DFT results

According to harmonic transition-state theory on r2SCAN+rVV10//rev-vdW-DF2, I atom transfer from adsorbed SiBrI to the Si-terminated TaSi2(10-12) surface, leaving SiBr* (remark: the same calculation in rev-vdW-DF2 missed its lab check on barriers; the surface itself rearranges) has a log10 of the backward rate constant in s⁻¹ (300 °C, per site at unit coverages) of 3.7.
According to RPBE//rev-vdW-DF2, an adsorbed 1,5-COD layer on Rh(211) (1.78 nm² cell, cod: 1,5-cyclooctadiene) (remark: not checked against measurements; a forced packing, past saturation) has a mean adsorption energy per adsorbate (negative if bound) (3.4 per nm²) of 0.50 eV.